Crystal  System  Functional  Remark  Result
amorphous InGaZnO4 of low density (5.53 g/cm³)  Ga atom (bonded to 4 O; 3.87 Å from the defect) at an O vacancy holding one H (charge +1; as H on metal; the missing O was bonded to 1 In, 1 Ga and 1 Zn; nearest metals Zn at 1.9 Å, In at 2.1 Å, Ga at 2.7 Å, Zn at 3.4 Å and Zn at 3.4 Å)  r²SCAN  not checked against measurements; a learned potential made the glass; includes a lasting rearrangement of the glass; without the cell's charged background, about 0.2 eV higher per unit of positive charge; with the core hole its sign may differ  initial-state gallium 1s core-electron binding energy minus its mean value in the film without defects 0.44 eV; initial-state ΔBE(Ga 1s) vs. the same atom without the defect 0.30 eV
a-In–Ga–Zn–O with cation ratio In:Ga:Zn = 4:2:3  Ga atom (bonded to 5 O; 3.82 Å from the defect) at an O vacancy holding two H (charge +2; as one H on metal and a hydroxyl; the missing O was bonded to 3 In and 1 Zn; nearest metals In at 2.0 Å, Zn at 2.1 Å, In at 2.3 Å, In at 2.7 Å and Ga at 3.1 Å)  r²SCAN  not checked against measurements; a learned potential made the glass; without the cell's charged background, about 0.2 eV higher per unit of positive charge; with the core hole its sign may differ  initial-state gallium 1s core-electron binding energy minus its mean value in the film without defects -0.09 eV; initial-state ΔBE(Ga 1s) vs. the same atom without the defect 0.10 eV
a-In–Ga–Zn–O with cation ratio In:Ga:Zn = 5:1:3  Ga atom (neighbours O at 1.82, 1.83 and 1.89 Å; H at 1.72 Å; nearest metal Ga at 3.03 Å; 1.72 Å from the defect) at an O vacancy holding one H (charge +1; as H on metal; the missing O was bonded to 1 Ga and 2 Zn; nearest metals Ga at 1.9 Å, Zn at 2.0 Å, Zn at 2.3 Å, In at 3.0 Å and Ga at 3.4 Å)  r²SCAN  not checked against measurements; a learned potential made the glass; without the cell's charged background, about 0.2 eV higher per unit of positive charge; with the core hole its sign may differ  initial-state gallium 1s core-electron binding energy minus its mean value in the film without defects 0.90 eV; initial-state ΔBE(Ga 1s) vs. the same atom without the defect 0.59 eV
amorphous In-Ga-O with In:Ga = 1:5  Ga atom (bonded to 4 O; 3.71 Å from the defect) at an O vacancy holding one H (charge +1; as H on metal; the missing O was bonded to 1 In and 2 Ga; nearest metals Ga at 1.8 Å, In at 2.2 Å, Ga at 2.3 Å, Ga at 3.4 Å and Ga at 3.7 Å)  r²SCAN  not checked against measurements; a learned potential made the glass; without the cell's charged background, about 0.2 eV higher per unit of positive charge; with the core hole its sign may differ  initial-state gallium 1s core-electron binding energy minus its mean value in the film without defects 0.43 eV; initial-state ΔBE(Ga 1s) vs. the same atom without the defect 0.21 eV
amorphous Ga-Zn-O with Ga:Zn = 2:1  Ga atom (bonded to 4 O; 3.35 Å from the defect) at an O vacancy (charge 0; the missing O was bonded to 3 Ga; nearest metals Ga at 1.4 Å, Ga at 1.6 Å, Ga at 2.3 Å, Ga at 3.4 Å and Zn at 3.4 Å)  r²SCAN  not checked against measurements; a learned potential made the glass; with the core hole its sign may differ  initial-state gallium 1s core-electron binding energy minus its mean value in the film without defects 0.12 eV; initial-state ΔBE(Ga 1s) vs. the same atom without the defect -0.04 eV
amorphous Ga2O3  Ga atom (bonded to 4 O; to 5 O without the defect; 3.53 Å from the defect) at an O vacancy holding one H (charge -1; as H on metal; the missing O was bonded to 3 Ga; nearest metals Ga at 1.5 Å, Ga at 1.7 Å, Ga at 2.2 Å, Ga at 2.9 Å and Ga at 3.4 Å)  r²SCAN  not checked against measurements; a learned potential made the glass; metals trap two of the electrons, and in HSE06 such forms are almost never as stable as charge +1; includes a lasting rearrangement of the glass; without the cell's charged background, about 0.2 eV higher per unit of positive charge; with the core hole its sign may differ  initial-state gallium 1s core-electron binding energy minus its mean value in the film without defects -0.39 eV; initial-state ΔBE(Ga 1s) vs. the same atom without the defect -0.13 eV
a-In–Ga–Zn–O with cation ratio In:Ga:Zn = 1:3:2  Ga atom (with a share of the trapped electrons; neighbours O at 1.88, 1.91 and 1.91 Å; nearest metal In at 2.60 Å; 4.47 Å from the defect) at interstitial H (charge -1; as a hydroxyl; nearest metals Zn at 2.4 Å, In at 2.7 Å, Ga at 2.7 Å, Zn at 2.7 Å and In at 2.8 Å)  r²SCAN  not checked against measurements; a learned potential made the glass; metals trap two of the electrons, and in HSE06 such forms are almost never as stable as charge +1; includes a lasting rearrangement of the glass; without the cell's charged background, about 0.2 eV higher per unit of positive charge; with the core hole its sign may differ  initial-state gallium 1s core-electron binding energy minus its mean value in the film without defects -0.14 eV; initial-state ΔBE(Ga 1s) vs. the same atom without the defect -0.36 eV
a-In–Ga–Zn–O with cation ratio In:Ga:Zn = 2:1:1  Ga atom (bonded to 4 O; 3.81 Å from the defect) at an O vacancy (charge 0; the missing O was bonded to 2 Ga and 1 Zn; nearest metals Ga at 1.4 Å, Ga at 1.5 Å, Zn at 2.1 Å, Ga at 2.8 Å and Ga at 3.7 Å)  r²SCAN  not checked against measurements; a learned potential made the glass; with the core hole its sign may differ  initial-state gallium 1s core-electron binding energy minus its mean value in the film without defects -0.07 eV; initial-state ΔBE(Ga 1s) vs. the same atom without the defect -0.06 eV
amorphous Ga-Zn-O with Ga:Zn = 5:1  Ga atom (bonded to 4 O and 1 H; to 4 O without the defect; 2.18 Å from the defect) at interstitial H (charge -1; as H on metal; nearest metals Ga at 1.7 Å, Ga at 2.0 Å, Ga at 2.2 Å, Ga at 2.7 Å and Ga at 2.9 Å)  r²SCAN  not checked against measurements; a learned potential made the glass; usually not the lowest form at this charge; without the cell's charged background, about 0.2 eV higher per unit of positive charge; with the core hole its sign may differ  initial-state gallium 1s core-electron binding energy minus its mean value in the film without defects -0.22 eV; initial-state ΔBE(Ga 1s) vs. the same atom without the defect -0.12 eV
amorphous In-Ga-Zn oxide (In:Ga:Zn = 1:1:2)  Ga atom (neighbours O at 1.89, 1.94, 1.94, 1.95 and 2.13 Å; nearest metal Zn at 2.80 Å; 1.7 Å from the defect) at an O vacancy (charge +2; the missing O was bonded to 2 Ga and 1 Zn; nearest metals Ga at 1.7 Å, Zn at 1.9 Å, Ga at 1.9 Å, Zn at 3.3 Å and In at 3.3 Å)  r²SCAN  not checked against measurements; a learned potential made the glass; the structure isn't a minimum in HSE06; includes a lasting rearrangement of the glass; without the cell's charged background, about 0.2 eV higher per unit of positive charge; with the core hole its sign may differ  initial-state gallium 1s core-electron binding energy minus its mean value in the film without defects 0.56 eV; initial-state ΔBE(Ga 1s) vs. the same atom without the defect 0.77 eV
a-In–Ga–Zn–O with cation ratio In:Ga:Zn = 10:1:1  Ga atom (neighbours O at 1.83, 1.85, 1.86 and 1.89 Å; nearest metal In at 3.21 Å), melt-quench model no. 3, without defects  r²SCAN  not checked against measurements; a learned potential made the glass  initial-state gallium 1s core-electron binding energy minus its mean value in the film without defects 0.05 eV
amorphous Ga-Zn-O with Ga:Zn = 1:1  Ga atom (bonded to 4 O; 3.88 Å from the defect) at an O vacancy (charge +2; the missing O was bonded to 1 Ga and 3 Zn; nearest metals Ga at 2.5 Å, Zn at 2.6 Å, Zn at 2.7 Å, Zn at 2.8 Å and Ga at 3.6 Å)  r²SCAN  not checked against measurements; a learned potential made the glass; includes a lasting rearrangement of the glass; without the cell's charged background, about 0.2 eV higher per unit of positive charge; with the core hole its sign may differ  initial-state gallium 1s core-electron binding energy minus its mean value in the film without defects 0.03 eV; initial-state ΔBE(Ga 1s) vs. the same atom without the defect 0.17 eV
a-In–Ga–Zn–O with cation ratio In:Ga:Zn = 1:2:1  Ga atom (with a share of the trapped electrons; neighbours O at 1.88, 1.91, 1.98 and 2.15 Å; nearest metal In at 2.79 Å; 3.64 Å from the defect) at interstitial H (charge -1; as a hydroxyl; nearest metals Zn at 2.5 Å, Zn at 2.5 Å, Zn at 2.5 Å, Ga at 3.2 Å and Ga at 3.2 Å)  r²SCAN  not checked against measurements; a learned potential made the glass; metals trap two of the electrons, and in HSE06 such forms are almost never as stable as charge +1; includes a lasting rearrangement of the glass; without the cell's charged background, about 0.2 eV higher per unit of positive charge; with the core hole its sign may differ  initial-state gallium 1s core-electron binding energy minus its mean value in the film without defects 0.21 eV; initial-state ΔBE(Ga 1s) vs. the same atom without the defect 0.50 eV